Computed values

| Crystal | Symmetry | Case | Method | Remark | Result |
|---|---|---|---|---|---|
| titanium(II) selenide | P6₃/mmc | -1.2% biaxial strain in the (0001) plane | WC | - | density of electronic states g(E) within roughly 0.2 eV on either side of the Fermi level 0.510 states/eV per atom |
| hcp copper | - | at 6 GPa | PBE | - | density of electronic states g(E) within roughly 0.2 eV on either side of the Fermi level 0.327 states/eV per atom |
| Ga2NP | P-3m1 | at 1.5 GPa | PBEsol | - | density of electronic states g(E) within roughly 0.2 eV on either side of the Fermi level 0.299 states/eV per atom |
| O₄RuV | Cmmm | -1% biaxial strain in the (001) plane | PBE | - | density of electronic states g(E) within roughly 0.2 eV on either side of the Fermi level 0.657 states/eV per atom; strain energy 2.834 meV/atom; mean biaxial stress (tension positive) -3.902 GPa |
| hcp metallic rhodium | P6₃/mmc | +1.6% uniaxial strain along [11-20] | PBEsol | - | density of electronic states g(E) within roughly 0.2 eV on either side of the Fermi level 1.751 states/eV per atom; strain energy 3.989 meV/atom; σ_uniaxial (tensile > 0) 5.721 GPa |
| B₂CoNi | P2₁/m | -1.5% uniaxial strain along [100] | PBEsol | - | density of electronic states g(E) within roughly 0.2 eV on either side of the Fermi level 0.476 states/eV per atom; strain energy 2.071 meV/atom; σ_uniaxial (tensile > 0) -5.984 GPa |
| In₂Ni | Fm3̄m | - | PBEsol | - | density of electronic states g(E) within roughly 0.2 eV on either side of the Fermi level 0.438 states/eV per atom; mean Fermi velocity ⟨vF⟩ 9.775 10⁵ m/s; Hill shear modulus 40.16 GPa; Young's modulus (Voigt–Reuss–Hill average) 105.3 GPa; single-crystal elastic constant C11 153.6 GPa; single-crystal elastic constant C12 62.85 GPa |
| HfMoN₄W₂ | P3̄m1 | +3% biaxial strain in the (10-10) plane, other dimensions held | r2SCAN | - | density of electronic states g(E) within roughly 0.2 eV on either side of the Fermi level 0.365 states/eV per atom; strain energy 47.66 meV/atom; mean biaxial stress (tension positive) 22.95 GPa |
| CoCu₃Ni₂Sn₂ | Pm | - | PBE | - | density of electronic states g(E) within roughly 0.2 eV on either side of the Fermi level 0.598 states/eV per atom |
| BaHf₃O₆ | P4/mmm | on the lattice of BaTi3O6 | PBEsol | - | density of electronic states g(E) within roughly 0.2 eV on either side of the Fermi level 0.463 states/eV per atom |
| As₂CdPt | R3m | - | PBEsol | - | density of electronic states g(E) within roughly 0.2 eV on either side of the Fermi level 0.535 states/eV per atom; mean Fermi velocity ⟨vF⟩ 5.937 10⁵ m/s |
| Si5Ge3Sn2 | R3m | -0.75% biaxial strain in the (0001) plane | PBE | - | density of electronic states g(E) within roughly 0.2 eV on either side of the Fermi level 0.090 states/eV per atom; strain energy 1.368 meV/atom; mean biaxial stress (tension positive) -1.075 GPa |
| Co₂Pd | P3̄m1 | - | SCAN | - | density of electronic states g(E) within roughly 0.2 eV on either side of the Fermi level 0.802 states/eV per atom; mean Fermi velocity ⟨vF⟩ 3.895 10⁵ m/s; spin polarisation near the Fermi level -65.09 %; maximum spin magnetic moment on a single atom 1.966 μB |
| Ru5Ni2Pt | Pm | at 6 GPa | PW91 | - | density of electronic states g(E) within roughly 0.2 eV on either side of the Fermi level 1.281 states/eV per atom |
| Ge₃S₅Te | - | two-dimensional crystal, on the lattice of Hf3S5Te | PBE | - | density of electronic states g(E) within roughly 0.2 eV on either side of the Fermi level 0.237 states/eV per atom |
| FePSe3 | R-3 | -1% biaxial strain in the (0001) plane | PBEsol | doubtful | density of electronic states g(E) within roughly 0.2 eV on either side of the Fermi level 0.540 states/eV per atom |
| GdInPt₄ | F4̄3m | -0.75% biaxial strain in the (001) plane | rSCAN | - | density of electronic states g(E) within roughly 0.2 eV on either side of the Fermi level 0.516 states/eV per atom; spin polarisation near the Fermi level 6.17 %; maximum spin magnetic moment on a single atom 6.784 μB |
| CdHf₂ | I4/mmm | - | PBE | - | density of electronic states g(E) within roughly 0.2 eV on either side of the Fermi level 0.692 states/eV per atom; mean Fermi velocity ⟨vF⟩ 3.407 10⁵ m/s |
| Se₂TaTe₂W | P6̄m2 | +1.5% biaxial strain in the (0001) plane | PBE+D3(BJ) | - | density of electronic states g(E) within roughly 0.2 eV on either side of the Fermi level 0.794 states/eV per atom; strain energy 2.169 meV/atom; mean biaxial stress (tension positive) 1.127 GPa |
| Si₄TiW | F222 | -0.8% biaxial strain in the (001) plane | PBEsol | - | density of electronic states g(E) within roughly 0.2 eV on either side of the Fermi level 0.331 states/eV per atom; strain energy 2.035 meV/atom; mean biaxial stress (tension positive) -2.825 GPa |
| ordered Hf₀.₅Zr₀.₅N | P4/mmm | +1.6% biaxial strain in the (001) plane, other dimensions held | WC | - | density of electronic states g(E) within roughly 0.2 eV on either side of the Fermi level 0.319 states/eV per atom; mean Fermi velocity ⟨vF⟩ 9.868 10⁵ m/s |
| B11 TiAg | P4/nmm | - | PBEsol+SOC | - | density of electronic states g(E) within roughly 0.2 eV on either side of the Fermi level 0.610 states/eV per atom |
| As₄B₃Ga | Imm2 | at 3 GPa | rev-vdW-DF2 | - | density of electronic states g(E) within roughly 0.2 eV on either side of the Fermi level 0.121 states/eV per atom |
| alpha-scandium | - | - | r2SCAN | - | density of electronic states g(E) within roughly 0.2 eV on either side of the Fermi level 1.926 states/eV per atom; mean Fermi velocity ⟨vF⟩ 2.373 10⁵ m/s |